Calculated properties

rev-vdW-DF2 run on atomic N adsorbed on Mo(110) precovered with 3.6 PF3 per nm², 1.12 nm² cell finished: d(N_ads–Mo_surf), shortest = 1.94 Å